Computed values

We ran r2SCAN+rVV10 on a surface O atom (bonded to 3 Zr, and to Hf of the adsorbate; 0.4 Å below the adsorbate-free surface's top heavy atom) beside intact adsorbed Hf(NEtMe)4 on clean monoclinic ZrO2(-111) slab (0.75 nm⁻² coverage) and found that its shortest bond length O-Zr is 2.20 Å, its longest bond length O-Zr is 2.36 Å and its bond length O-Hf (to the adsorbate) is 2.37 Å.